A surface In atom (bonded to 3 As, and to Cl of the adsorbate; 0.3 Å below the adsorbate-free surface's top heavy atom) beside the adsorbed product of the step TiCl4 → TiCl3* + Cl* on bare InAs (110) substrate (adsorbed at a surface density of 0.64 × 10¹⁴ per cm²) was studied in r²SCAN+rVV10 (remark: the product may have lower forms), where its shortest In–As bond equals 2.61 Å, its longest In–As bond equals 2.78 Å and its In(surface)-Cl(adsorbate) bond distance equals 2.38 Å.

Within DFT-r2SCAN, interstitial H near the SiO₂/Ge(001) interface (1.0 Å into the amorphous SiO2 from interface 2, bonded to 1 O at charge +1, bonded to 1 O at charge -1, Fermi level at the VBM of Ge, against H2 molecules) (remark: one site in one model; not checked against measurements) is found to have a ΔHf (q = +1) of 0.46 eV.

The Ge_Si-Ge_Si complex in beta-silicon nitride (P6₃/m) (charge -1, spin 1/2, about C1 symmetry, nucleus: Si with 4 N at 1.65 to 1.74 Å, 3.02 Å from the atom with the most spin) was studied in DD-PBE0 on HSE06 geometries (remark: this charge is never the stable one; the isotropic part lacks core polarization), where its isotropic hyperfine constant a(²⁹Si) equals -41.3 MHz and its ²⁹Si anisotropic hyperfine parameter b (with A∥ = a + 2b) equals -4.37 MHz.

the gas-phase reaction of Zr(N(CH₃)₂)4 with HCl to form Zr(N(CH₃)₂)3Cl and HN(CH₃)₂ was studied in PW6B95-D3(BJ)//ωB97X-D3(BJ) (remark: the same calculation in ωB97M-V missed its lab check on transition metals' reaction enthalpies), where its ΔrH(298 K) equals -123.2 kJ mol⁻¹.